DFT results

compound	symmetry	functional	remark	result
Tl2Ni(SeO4)2·6H2O	P21/c	r²SCAN+U	-	magnetic moment at the Ni site 1.73 μ_B
Sc(NH3)2Cl3	P-1	r²SCAN+rVV10	-	electron band mass 5.30 m_0
RbNaPuCl6	P-31c	r²SCAN+rVV10	-	electron DOS effective mass 16 m_0; conduction band effective density of states Nc at 300 K 1.7e+21 per cm³; spacing of the two lowest conduction bands in the spin channel of the CBM 0.00 eV; exchange splitting between the conduction band minima of the two spin channels 1.02 eV; mh* 12 m_0; m*_DOS,h 5.4 m_0
Pd2Bi	No. 139	DFT (r2SCAN)	-	K0 123 GPa
Mg5Rh4Pd	No. 123	DFT (r2SCAN)	-	Im ε_inter at ħω = 0.5 eV 57; Im ε_inter at ħω = 0.75 eV 37; Im ε_inter at ħω = 1 eV 19; Im ε_inter at ħω = 1.25 eV 13; Im ε_inter at ħω = 1.5 eV 13; Im ε_inter at ħω = 2 eV 14
Ra2NiF6	No. 139	hybrid DFT (HSE06)	-	computed direct gap Eg^dir 6.19 eV; computed Eg (with SOC) 6.09 eV
CuTa2S4	No. 156	r²SCAN+rVV10	-	Fermi-level DOS projected onto Cu 3d orbitals (per eV per Cu atom) 0.076; Fermi-level DOS projected onto Ta 5d orbitals (per eV per Ta atom) 0.78; Fermi-level DOS projected onto S 3p orbitals (per eV per S atom) 0.10
K2BaCu(NO2)6	No. 69	r²SCAN+U	-	average Bader volume of K 22.4 Å³; average Bader volume of Ba 22.3 Å³; average Bader volume of Cu 9.7 Å³; average Bader volume of N 8.2 Å³; average Bader volume of O 16.0 Å³
SrLa2Co	P-3m1	DFT (r2SCAN)	-	saturation magnetic polarisation Js 0.032 T; spin polarization at the Fermi level 26 %
Y2RuInC	No. 123	DFT (r2SCAN)	-	electron occupation of the 5p subshell per indium atom 2.3; centre of gravity of the occupied In 5p states with respect to the Fermi energy -2.20 eV; electron occupation of the 2p subshell per carbon atom 3.2; centre of gravity of the occupied C 2p states with respect to the Fermi energy -3.69 eV
C13H12Cl2N4OS	No. 2	r²SCAN+rVV10	-	electron effective mass along a direction 10° from [100] 3.9 m_0; me* at 21° from [01−1] 17 m_0; me* at 14° from [011] 31 m_0
Ti6MnTe2	No. 189	DFT (r2SCAN)	-	shear modulus G 53.4 GPa; elastic modulus 138 GPa; Poisson ratio 0.30; ρ_calc 6.25 g/cc; bulk modulus (K) 111 GPa; universal anisotropy 0.42
EuDy2S4	Pnma	DFT (r2SCAN)	-	E_f -2.45 eV per atom
TbHoN2	No. 166	hybrid DFT (HSE06)	4f levels left out	computed band gap 0.84 eV
Rb3Dy2TmTe6	C2/m	r²SCAN+rVV10	-	electron DOS effective mass 1.3 m_0; conduction band effective density of states Nc at 300 K 3.8e+19 per cm³; energy of the next conduction band above the lowest one 0.24 eV; mh* 0.52 m_0; m*_DOS,h 1.1 m_0; effective valence band density of states (300 K) 2.7e+19 per cm³
Ba2AgZn4Ga3	No. 115	DFT (r2SCAN)	-	single-crystal elastic constant C11 98.2 GPa; single-crystal elastic constant C12 18.0 GPa; single-crystal elastic constant C13 41.6 GPa; single-crystal elastic constant C33 75.2 GPa; single-crystal elastic constant C44 33.2 GPa; single-crystal elastic constant C66 18.4 GPa